r2SCAN predicts that the Si_N–B_Si pair in β-trisilicon tetranitride in P6_3/m (at the N site with 3 Si neighbors (average distance 1.73 Å), spin moment 1 μB in the -1 charge state and 0 μB in the -2 charge state, with the -2 charge state in a metastable structure) (remark: one charge is never the lowest (negative U); the same atoms are lower as another defect; such energies were too low in their lab check) has a vertical photoionization energy (electron release from charge -2) of 1.30 eV and a vertical emission energy if radiative (hole capture at charge -2) of 3.69 eV. HSE06-D3(BJ)//r2SCAN+rVV10 gives the reaction SiHCl2* → SiHCl* + Cl* (decomposition of an adsorbed fragment; the group's Cl moves to a surface Ge atom that is three or more bonds from its site, and its Si atom bonds to a surface Ge atom that is two bonds from its site) at the two atoms of one dimer (Ge-SiHCl2 and Ge-H) on otherwise adsorbate-free Ge(001)-(2×1) (2.56 nm² supercell) (remark: not checked against measurements; the reference surface relaxed to a lower form) a reaction energy (to the product, at the best site found) of 0.06 eV.